Compound	Space group	System	Theory	Remark	⁹³Nb Fermi contact hyperfine coupling a_iso [MHz]
monoclinic hafnium oxide	-	Al_Hf-Nb_Hf, charge -1, spin 1/2, about C1 symmetry, nucleus: Nb with 7 O at 2.02 to 2.25 Å, part of the defect and with the most spin	HSE06	transition-metal guests' couplings missed their lab check; much of the isotropic part may be the PAW potential's error; the PAW potential put a test molecule's isotropic part far off; the orbital term is left out, and may be large	-254
monoclinic zirconia	P2_1/c, #14	C_O-Nb_Zr, charge -2, spin 1/2, on the O site with 4 Zr at a mean 2.21 Å, about C1 symmetry, nucleus: Nb with 1 C at 2.02 Å and 6 O at 2.10 to 2.33 Å, part of the defect and with the most spin	r²SCAN on HSE06 geometries	transition-metal guests' couplings missed their lab check; much of the isotropic part may be the PAW potential's error; the PAW potential put a test molecule's isotropic part far off; the orbital term is left out, and may be large; in a test radical the isotropic part was over 25% off the all-electron value	-292